r²SCAN+rVV10 run on orthorhombic Ag2GeO3(001) with a cubic RuGe(110) overlayer finished: work of separation (WoS) = 2.03 J m⁻², smallest cross-interface atomic separation = 1.83 angstrom, interfacial dipole shift = -0.98 eV
r2SCAN run on arsenic substituted for germanium or silicon at the interface of Si0.5Ge0.5 grown on Si(111), 1.95×10¹⁴ cm⁻² (remark: the alloy is an ordered stand-in) finished: relative energy (Ge site in bulk-like Si0.5Ge0.5 vs. main interface site) = 0.09 eV